Simulation summary

At the r2SCAN+rVV10 level, the reaction O-H* + Ru(C6H6)(chd) → O-Ru(C6H6)(chd·H)* (Ru(C6H6)(chd) = (benzene)(1,3-cyclohexadiene)ruthenium) at a full inhibitor layer of acetic acid (bound by AcOH + OH* → C2H3O2* + H2O; 3.4 per nm²) on amorphous SiO2 surface bearing 4.1 OH groups per nm² (1.45 nm² supercell) (remark: a spectator ligand has slipped on or left its metal; one patch of a glass that a learned potential made; the slab has a lower form) shows a d(H–C) of the reacting pair at the TS of 2.06 Å, a d(Ru–O) of the reacting pair at the TS of 2.37 Å, a d(O–H) of the reacting pair at the TS of 1.42 Å and a d(Ru–C) of the reacting pair at the TS of 2.21 Å.

According to r2SCAN+rVV10, the reaction N-H* + RuCp2 → N-Ru(C5H5)* + CpH (RuCp2 = bis(cyclopentadienyl)ruthenium) at a full inhibitor layer of butanal (bound by butanal → C4H8O*; 0.9 per nm²) on a-Si3N4 with 4.3 NH2/nm² and 4.3 NH/nm² (1.16 nm² supercell) (remark: one patch of a glass that a learned potential made; the slab has a lower form) has a d(H–C) of the reacting pair at the TS of 1.28 Å, a d(Ru–N) of the reacting pair at the TS of 2.15 Å, a d(N–H) of the reacting pair at the TS of 1.42 Å, a transition-state Ru···C separation, minimum of 5 reacting pairs of 2.16 Å and a longest of the 5 reacting Ru–C distances at the transition state of 2.96 Å.